Simulation summary

## TiC (Fm-3m), I migration by the interstitial mechanism, at rest I takes a site of C and pushes that atom out
PBEsol + harmonic transition-state theory on rescaled r²SCAN geometries and vibrations results
remark: not checked against measurements; the small cell strains the interstitial, raising its energy; the small cell strains the saddle, raising its energy; a lower path may have been missed; most of the impurity would be trapped at vacancies, so a measured diffusivity would be lower
log10 of the diffusivity in m²/s (100 °C): -75.5
log10 of the diffusivity in m²/s (400 °C): -44.8
log10 of the diffusivity in m²/s (800 °C): -30.5
activation energy of diffusion (Arrhenius slope at 400 °C): 5.11 eV
log10 of the diffusion prefactor D0 in m²/s (400 °C): -6.6